DFT results

Calculations on triclinic MgPd7Pt4 (space group P-1) with r²SCAN yield an average Bader charge of Mg of 1.63 e, an average Bader charge of Pd of -0.10 e and an average Bader charge of Pt of -0.23 e. Calculations on orthorhombic Hf3Pd (space group Cmcm) with r²SCAN yield a Hf–Pd nearest-neighbor distance of 2.71 Å. Calculations on LaY3Sc4O12 (space group Pm) with r²SCAN yield a r²SCAN energy gap without spin-orbit interaction of 4.84 eV. Calculations on monoclinic Ta2VTe4 (space group C2/m) with r²SCAN yield a maximum sphere-projected spin moment of 2.36 Bohr magnetons.